Calculated properties

We ran PBEsol ΔSCF on r²SCAN+rVV10 geometries on a Ti atom (in C9H21O3Ti; bonded to 3 O, and to O of the surface) of the adsorbed product of the step O-H* + Ti(OiPr)4 → O-Ti(OiPr)3* + iPrOH on hydroxylated cubic bixbyite In₂O₃(111) (3.4 bridging OH/nm²) (areal coverage of 0.56 per square nanometer) (remark: not checked against measurements; the product may have lower forms; less sure for a transition metal in a compound) and found that its core-level Ti 2p3/2 binding-energy shift (relative to Ti bonded to 4 O in gaseous Ti(OiPr)4) is -0.88 eV. When gaseous SbOF2 (name: difluorooxoantimony) is calculated with binary-encounter-Bethe (BEB) theory on G0W0 levels//ωB97X-D3(BJ) (remark: not checked against measurements), the Maxwellian EII rate coefficient at kT_e = 2 eV is 5.2e-17 m³/s, the Maxwellian EII rate coefficient at kT_e = 3 eV is 6.4e-16 m³/s, the Maxwellian EII rate coefficient at kT_e = 5 eV is 5.8e-15 m³/s and the Maxwellian EII rate coefficient at kT_e = 10 eV is 3.8e-14 m³/s. When the band of the bend of CH bonded to two C and two Mo (mixed with the C-C stretch of CH bonded to two C and two Mo; the 5th highest in wavenumber of 7 such; 2 modes per cell) at the reacting site after the step RuCp2 → Ru(C5H5)* + C5H5* on bare Mo(110) (1.1 nm² cell) is calculated with r²SCAN+rVV10 (remark: such values missed their lab check in r2SCAN+rVV10; the product may have lower forms), the harmonic freq. (intensity-weighted avg.) is 924 cm^-1 and the harmonic wavenumber after deuteration (H → D) is 737 cm^-1. We ran transition-state theory on r²SCAN+rVV10 on the etch step (*O)3SiF + H(g) → (*O)2SiF• + *OH (H• breaking the Si-O back bond, from the O side) on α-cristobalite SiO₂(101) surface with a coverage of 4.9 F/nm² (simulation cell of 1.63 nm²) (remark: this method missed its lab check on barriers; a lower path may exist; semilocal DFT tends to lower or remove radicals' barriers) and found that its log₁₀[r(1 Torr, 25 °C)/s⁻¹] for reaction from the gas phase (r per free site) is -22.3, its log₁₀[r(1 Torr, 250 °C)/s⁻¹] for reaction from the gas phase (r per free site) is -10.5 and its log₁₀[r(1 Torr, 600 °C)/s⁻¹] for reaction from the gas phase (r per free site) is -4.2. We ran PBE0-D3(BJ)//ωB97X-D3(BJ) on the pre-reaction complex of the gas-phase protolysis RhF₆ + CH₃SH → Rh(CH₃S)F₅ + HF (quartet spin state) (remark: not checked against measurements) and found that its ΔH(298 K) relative to separated reactants is -173.0 kJ mol⁻¹. When an O atom (neighbours Ga at 1.93 Å (which has 4 O), Ga at 1.96 Å (4 O), Ga at 1.97 Å (4 O), Ga at 2.13 Å (5 O); 2.21 Å from the defect) at an O vacancy (charge +2; the missing O was bonded to 2 Ga and 1 Zn; nearest metals Ga at 1.8 Å, Zn at 2.0 Å, Ga at 2.1 Å, Ga at 3.3 Å and Ga at 3.7 Å) in amorphous InGaZnO₄ with a low mass density of 5.53 g cm⁻³ (broadening width 1 eV, energies corrected to reproduce the experimental peak in ZnO) is calculated with r²SCAN with half a core hole (remark: not checked against measurements; a learned potential made the glass), the O K-edge XANES peak cross-section (only peak) is 1.42 Mb. We ran DFT-r2SCAN on Mg-Ti co-doped h-BN-like AlN (16.7% Mg, 16.7% Ti of cation sites), constrained to be planar (pinned to the wurtzite polymorph's (0001) surface mesh, biaxial in-plane strain of -2%, cation disorder from a single Al₃₂Mg₈Ti₈N₄₈ SQS) (remark: not checked against measurements) and found that its a is 3.126 Å and its c-axis lattice constant is 4.530 Å. When the 14 O atoms (those within 4 Å of the defect) at an O vacancy (charge +2; the missing O was bonded to 2 In and 1 Ga; nearest metals Ga at 2.0 Å, In at 2.1 Å, In at 2.5 Å, In at 3.0 Å and In at 3.2 Å) in amorphous indium-gallium oxide (1:2 In:Ga) is calculated with DFT-r2SCAN (remark: not checked against measurements; a learned potential made the glass; without the cell's charged background, about 0.2 eV higher per unit of positive charge), the mean initial-state chemical shift in O 1s binding energy with respect to the same sites in the defect-free host is 0.26 eV. When one Pd atom adsorbed on Si(111) with each topmost Si atom capped by a single F is calculated with transition-state theory on rev-vdW-DF2 with r²SCAN+rVV10's prefactor (remark: the same calculation in r2SCAN+rVV10 missed its lab check on barriers; the adatom is metastable, as it's lower once it enters or rearranges the surface; it lies within the top layers, so is no ordinary adatom; the saddle lies beneath the surface; an idealized termination), the surface-diffusion hop rate per path, lowest-barrier direction, 25 °C is 1.6e+09 s⁻¹, the surface-diffusion hop rate per path, lowest-barrier direction, 100 °C is 7.1e+09 s⁻¹, the surface-diffusion hop rate per path, lowest-barrier direction, 250 °C is 3.9e+10 s⁻¹ and the surface-diffusion hop rate per path, lowest-barrier direction, 400 °C is 1e+11 s⁻¹. We ran LC-ωPBE-D3(BJ)/SMD//B3LYP-D4 on the aqueous cleavage of the Sn-O bond of Sn(OH)F2-OSn(OH)3 (a cluster model of SnO2) by H3PO4 (3 further explicit waters, etchant at 1 mol/L, a path on which the metal first binds the new group) (remark: this method missed its lab check; no saddle was found, so a constrained structure stands in for it; includes the metal's uptake of water; the metal may hold too few waters; forms with a further bridge, which can be much lower, were left out) and found that its ΔG of TS2 vs. separated reactants (Sn–O cleavage, 25 °C) is -105.3 kJ mol⁻¹. We ran optB88-vdW//rev-vdW-DF2 on the reaction CH* → C* + H* on Si-terminated HfSi(210) (axes b < c < a) (remark: not checked against measurements; the surface itself rearranges) and found that its ΔrE for separately adsorbed species is 0.75 eV. We ran LAK on r²SCAN geometries on an O atom (bonded to 3 Ga; 2.65 Å from the defect) at an O vacancy holding one H (charge -1; as H on metal; the missing O was bonded to 3 Ga; nearest metals Ga at 2.0 Å, Ga at 2.0 Å, Ga at 2.6 Å, Ga at 2.7 Å and Ga at 3.0 Å) in amorphous Ga₂O₃ (remark: such values missed their lab check; a learned potential made the glass; metals trap two of the electrons) and found that its ¹⁷O QCC (C_Q) is 4.20 MHz.